{"formula": "Fe interface diffusion at the Cu(111) ∥ β-Si3N4(0001) CSL interface", "case": "9:1 lattice match, 0° rotation, strains of -0.3% and -0.3% in Si3N4", "xc": "DFT-PBEsol", "remark": "the same calculation in r2SCAN missed its lab check; an idealized interface", "energy difference between substitutional Fe and the most stable state of Fe there [eV]": 0.00, "energy of the Fe–vacancy complex on Cu sites above the most stable Fe configuration there [eV]": 0.84, "ΔE_int for Fe (interstitial or interstitialcy, relative to the most stable Fe state there) [eV]": 0.46}